{"compound": "HfTaNbC3", "space_group": "P3m1, no. 156", "system": "Lu atom occupying a Hf lattice site (Lu_Hf), 1 out of 4", "method": "PW91", "density of states within about 0.4 eV of the Fermi energy [states/eV per atom]": 0.277}
{"compound": "VPtNi", "space_group": "Imm2", "system": "Li substituting for Ni, 11.1% Li", "method": "r2SCAN", "density of states within about 0.4 eV of the Fermi energy [states/eV per atom]": 0.775}
{"compound": "1T-NbS2", "space_group": "P-3m1, no. 164", "method": "r2SCAN+D3(BJ)", "density of states within about 0.4 eV of the Fermi energy [states/eV per atom]": 0.515, "maximum zone-centre vibrational frequency of the computational cell [1/cm]": 402.3}
{"compound": "Mn3CuAs2", "space_group": "P4mm, no. 99", "method": "LDA", "density of states within about 0.4 eV of the Fermi energy [states/eV per atom]": 0.709, "spin polarization P close to the Fermi level [%]": -26.17, "max. atomic spin moment ms [μ_B]": 2.838}
{"compound": "MoB", "space_group": "I41/amd", "method": "PBE", "density of states within about 0.4 eV of the Fermi energy [states/eV per atom]": 0.350}
{"compound": "lautite (CuAsS)", "system": "neutral S-site vacancy (V_S), supercell size: 24 atoms", "method": "r2SCAN+D3(BJ)", "density of states within about 0.4 eV of the Fermi energy [states/eV per atom]": 0.074}
{"compound": "Mn4SSe7", "space_group": "R3, no. 146", "system": "neutral Mn-site vacancy (V_Mn) (next to 6 Se), supercell size: 24 atoms", "method": "RPBE", "density of states within about 0.4 eV of the Fermi energy [states/eV per atom]": 0.709, "spin polarization P close to the Fermi level [%]": -54.73, "total spin magnetic moment of the cell [μ_B]": 10.12, "max. atomic spin moment ms [μ_B]": 1.774}
{"compound": "NbWS4", "system": "sheet", "method": "PBE", "density of states within about 0.4 eV of the Fermi energy [states/eV per atom]": 0.435}